Simulation summary

- Bi₂OSeCl₂ (space group Cm): HSE06+D3(BJ) atomic volume 23.8 Å3/atom
- MgAu₂Al (space group P4/mmm): DFT-LDA atomic volume 16.2 Å3/atom
- titanium dioxide (space group Pna2₁), +2% uniaxial strain parallel to [010]: WC calculated band gap 3.31 eV [observed: unstrained TiO2 (phase not stated): band gap = 3.0 eV (298 K)]
- GaAlAsSb (space group Pmm2), under biaxial strain of -1% in the (001) plane: PET-OMAD-S (machine-learned potential) average κL at 300 K 29.12 W m⁻¹ K⁻¹, average lattice thermal conductivity of the isotopically pure crystal at 300 K 29.55 W m⁻¹ K⁻¹
- Cu₂CdTiS₂Se₂ (space group Fmm2): DFT-LDA calculated direct band gap 0.623 eV
- FeGa₂Te₄ (space group P4̄2m): LAK (remark: not the ground state) maximum site-projected spin moment 3.394 Bohr magnetons
- La₂AlTe (space group P4/mmm): HISS stiffness matrix element C44 16.83 GPa
- AuIn3P2Se2 (space group P-4m2): MACE-MPA-0 (machine-learned potential) E_form -0.27 eV/atom
- ZnSiS₃ (space group R3̄): DFT (PBEsol) (remark: doubtful) reciprocal of the direction-averaged inverse hole effective mass 0.607 m_e
- lithium zinc arsenide (space group P4/nmm): DFT (r2SCAN) electron band mass 0.42 m_e
- Ti₂Cr (space group Cmcm), under biaxial strain of -0.5% in the (001) plane: DFT (r2SCAN) calculated band gap 0.00 eV
- zinc-blende BeSe (space group F-43m), at 5 GPa: PBEsol+D3(BJ) atomic volume 15.5 Å3/atom